We ran DFT-r2SCAN on Bi2Ra3O6 (space group I4/mmm, tetragonal) and found that its enthalpy of formation is -2.1 eV atom⁻¹.

When SnIn12Ca3 (space group P4/mmm, tetragonal) is calculated with DFT-r2SCAN, the enthalpy of formation is -0.3 eV atom⁻¹.

When SnAlPd2La (space group P4/nmm, tetragonal) is calculated with DFT-r2SCAN, the enthalpy of formation is -0.9 eV atom⁻¹.

When C18S2F10 (space group P-1, triclinic) is calculated with r²SCAN+rVV10, the enthalpy of formation is -0.6 eV atom⁻¹.